With DFT (r2SCAN), we obtain for Ti5Mo4Zn (space group P4/mmm) a hyperbolic window width of 0.00 eV and a mean imaginary dielectric constant ε₂ due to interband transitions at wavelengths of 800 to 2500 nm of 44. With DFT (r2SCAN), we obtain for La2YS3 (space group P-3m1) a hyperbolic window width of 0.00 eV and a mean imaginary dielectric constant ε₂ due to interband transitions at wavelengths of 800 to 2500 nm of 5.0. With DFT (r2SCAN), we obtain for LaAgIn3 (space group I4mm) a hyperbolic window width of 0.00 eV and a mean imaginary dielectric constant ε₂ due to interband transitions at wavelengths of 800 to 2500 nm of 41. With DFT (r2SCAN), we obtain for LaPdPtAl (space group P-6m2) a hyperbolic window width of 0.00 eV and a mean imaginary dielectric constant ε₂ due to interband transitions at wavelengths of 800 to 2500 nm of 36.